Compound  Symmetry  System  experiment  Theory  Remark  Result
rhombohedral NaYPoTe  R-3m  -  -  PET-MAD-S 1.6+D3(BJ) (machine-learned potential)  -  lowest optical phonon at the zone centre (negative if imaginary) 29.22 cm⁻¹
CaAg2Se2  P-3m1  on the lattice of SrAg2Se2  -  AK13  -  mean electronic relative permittivity 6.014; long-wavelength refractive index (mean over directions) 2.452
monoclinic Au2Al2SeS3  C2  on the lattice of Ag2Al2SeS3  -  DFT (PBEsol)  without LO-TO splitting  highest zone-center phonon 410 cm-1
monoclinic LaHTe2  P21/m  -  -  r2SCAN meta-GGA  -  lowest optical phonon at the zone centre (negative if imaginary) 35.03 cm⁻¹; mean electronic relative permittivity 6.987; long-wavelength refractive index (mean over directions) 2.643
trigonal Pb3Sn3S2Se4  P-3m1  -  -  r2SCAN meta-GGA  -  formation energy -0.55 eV/atom
Y2S2Se  Immm  +4.5% shear strain between [010] and [100]  -  PBEsol on HSE06 bands with spin–orbit coupling  -  electron mobility at 300 K (mean over directions) 54.11 cm²/(V s); hole mobility at 300 K (mean over directions) 41.30 cm²/(V s)
orthorhombic MnAu5  Cmmm  -  -  HSE06 hybrid DFT  -  formation energy -0.18 eV/atom
monoclinic HfSi2Ge3N8  C2/m  -  -  TM  -  hole mass (harmonic mean over directions) 0.479 m_e
SrZnGaN  P4/nmm  -  -  DFT (PBEsol)  -  resistivity at 300 K 14.7 μΩ cm
trigonal Al2NP  P3m1  at 5 GPa  -  r2SCAN meta-GGA  -  lattice constant a 3.415 Å; lattice constant c 5.697 Å; density 2.855 g/cm³; mean distance to the nearest neighbour 2.001 Å; shortest distance from Al to its first shell of neighbours 1.877 Å; longest distance from Al to its first shell of neighbours 2.028 Å
cubic Hf3VN  Pm-3m  -  -  WC  -  computed band gap 0.00 eV
Ba2IrH5  I4mm  -  -  MACE-MPA-0 (machine-learned potential)  -  volume 16.8 Å³/atom
orthorhombic Zr2Co2Ag  Immm  -0.75% biaxial strain in the (001) plane  -  DFT (PBEsol)  -  magnetic moment 0.00 μB/atom
monoclinic BaCaIn2AsP  C2/m  -  -  DFT (PBEsol)  -  volume 27.7 Å³/atom
tetragonal NbRuCu2  P4/mmm  on the lattice of NbRuIr2  -  DFT (PBEsol)  -  resistivity times mean free path, ρλ (in the basal plane) 8.824 10⁻¹⁶ Ω m²; resistivity times mean free path, ρλ (along c) 19.01 10⁻¹⁶ Ω m²
trigonal Y3Sb2Te  P-3m1  -  -  DFT (PBEsol)  -  lowest optical phonon at the zone centre (negative if imaginary) 82.92 cm⁻¹; resistivity from phonons at 300 K (in the basal plane) 20.47 μΩ cm; resistivity from phonons at 300 K (along c) 23.55 μΩ cm; electron-phonon coupling constant λ 0.225; electrons' mean free path at 300 K 11.79 nm
Y3TiRu4  P4/mmm  -  -  PBEsol+DMFT  -  largest lasting moment of a d shell in the paramagnet 0.069 μB; largest instantaneous moment of a d shell 1.548 μB; mass enhancement of the quasiparticles 1.120
monoclinic Ba2CaB2Se6  C2/m  -  -  DFT (PBEsol)  doubtful  electron effective mass 0.84 m_e
Zn4SbPN6  Cm  -  -  r2SCAN meta-GGA  without LO-TO splitting  highest zone-center phonon 903 cm-1
monoclinic In2AlP2Sb  Cm  -  -  AK13  doubtful  hole mass (harmonic mean over directions) 0.486 m_e
orthorhombic Cu2MgSiSe2Te2  Fmm2  -  -  r2SCAN meta-GGA  -  computed band gap 0.91 eV
rhombohedral Ta6CSb  R-3  -  -  TM  -  volume 16.8 Å³/atom
D022 zirconium trialuminide  I4/mmm  -  -  HSE06 hybrid DFT  -  lowest optical phonon at the zone centre (negative if imaginary) 133.4 cm⁻¹
Ge  Cmmm  -  Ge (diamond, Fd-3m): density 5.32 g/cm³ (298 K)  DFT (PBEsol)  doubtful  density 6.560 g/cm³; lattice constant a 2.856 Å